Q: What does RPBE give for Cl at a vacancy of Si near Si on Ni's site in NiSi$_2$ (Fm$\bar{3}$m) (remark: not checked against measurements; the real crystal may never be dilute in its defects)?
A: The formation energy relative to that of off-center Cl on Ni's site is -0.66 eV.